Calculated properties

We ran r²SCAN on HSE06 geometries on Pt replacing Si in 3C-SiC (3C polytype, charge 0, spin 1, about Cs symmetry, nucleus: C with 4 Si at 1.88 to 1.89 Å, 4.76 Å from the atom with the most spin, mean of 4 alike, the higher in isotropic coupling's size of 2 such) (remark: the ground state is unsure; in a test radical the isotropic part was over 25% off the all-electron value) and found that its carbon-13 contact hyperfine coupling is 6.37 MHz and its dipolar ¹³C hyperfine coupling constant T (A∥ = a_iso + 2T) is 0.80 MHz.